First-principles data

When BaO₃Sb in #2 is calculated with r2SCAN, the electronic dielectric constant is 5.17, the frequency of the lowest Γ-point optical mode is 27 cm⁻¹, the highest optical phonon frequency for q → 0 including the nonanalytic term is 679 cm⁻¹ and the mean wavenumber of the polar vibrational modes is 94 cm⁻¹.
When YAB (YAl3(BO3)4) in R32 is calculated with r2SCAN, the electronic dielectric constant is 3.08, the frequency of the lowest Γ-point optical mode is 83 cm⁻¹ and the highest optical phonon frequency for q → 0 including the nonanalytic term is 1467 cm⁻¹.
We ran r2SCAN on trigonal potassium hexafluorogermanate and found that its electronic dielectric constant is 2.06.
When HK₂NbO₄ in #1 is calculated with r2SCAN, the electronic dielectric constant is 3.67, the frequency of the lowest Γ-point optical mode is 63 cm⁻¹, the highest optical phonon frequency for q → 0 including the nonanalytic term is 3764 cm⁻¹ and the mean wavenumber of the polar vibrational modes is 68 cm⁻¹.